Simulation summary

Compound, Space group, Case, Method, Remark, Result
V₃TaTi₄C₄, #160, -, OFR2, -, DOS within ~0.4 eV of E_F 0.796 states/eV per atom
Y₅Ge₃, #193, "Zn incorporated on the Ge sublattice, 1 in 12", r2SCAN+SOC, -, DOS within ~0.4 eV of E_F 0.576 states/eV per atom
Ca2IrPt3Si4, P-4m2, "neutral Ca vacancy, 30-atom cell", HISS, -, DOS within ~0.4 eV of E_F 0.271 states/eV per atom
GaZr₂Sb₃, #115, "Ta incorporated on the Zr sublattice, 1 in 8", HSE, -, DOS within ~0.4 eV of E_F 0.287 states/eV per atom
SnCd₂O₄, #12, "neutral vacancy on the Cd sublattice, 28-atom cell", DD-PBE0, doubtful, calculated largest energy gap near the Fermi level 0.713 eV
Ga₂CoTi₆, #189, -, LDA, -, DOS within ~0.4 eV of E_F 1.158 states/eV per atom; isotropic shear modulus μ (Hill approximation) 64.88 GPa; Hill-averaged Young's modulus 169.6 GPa; elastic constant C11 242.2 GPa; elastic constant C12 118.1 GPa; elastic constant C13 95.58 GPa
CuSc₂Se, #11, "S incorporated on the Se sublattice, 1 in 8", LDA, -, DOS within ~0.4 eV of E_F 0.737 states/eV per atom
NiMn₃, #139, "Mo incorporated on the Mn sublattice (site 1 of 2), 1 in 24", r²SCAN, doubtful, DOS within ~0.4 eV of E_F 0.639 states/eV per atom; DOS spin polarization near E_F -25.01 %; net μ_spin per cell 34.04 μ_B; highest spin moment of any atom 3.711 μ_B
Ga₂Ag₂Mg₂Ba, #166, -, GGA-PBEsol, -, DOS within ~0.4 eV of E_F 0.534 states/eV per atom
Co5NiGa6, Cmmm, "(010) surface, 6.0 Å film", SOGGA, -, DOS within ~0.2 eV of E_F 0.796 states/eV per atom; highest spin moment of any atom 0.001 μ_B
ordered Mg₀.₂₅Hg₀.₅Zn₀.₂₅S, #156, -, HSE, -, a-axis lattice constant 4.055 angstrom; c-axis lattice parameter 13.27 angstrom
Ag₂Te₃, #71, -, GGA-PBEsol, -, formation energy 0.06 eV atom⁻¹
Pd₃RhAs₈, #148, "(0001)-oriented surface, 10.4 Å film", r²SCAN, "doubtful: the cells may differ in a second way, such as a distortion that only some of them made, so their differences needn't come from the stated change", electron work function 4.88 eV
CoAg2Cu, R3m, -, HSE, -, calculated E_g 0.00 eV
ZrTl₂Br₆, #12, "Cd incorporated on the Tl sublattice, 1 in 8", HSE, -, calculated largest energy gap near the Fermi level 2.100 eV; calculated HOMO-LUMO gap 1.029 eV; net μ_spin per cell 1 μ_B; highest spin moment of any atom 0.467 μ_B
Mo₈W₂Ta, #12, "(001)-oriented surface, 5.9 Å film", r²SCAN, -, DOS within ~0.2 eV of E_F 0.963 states/eV per atom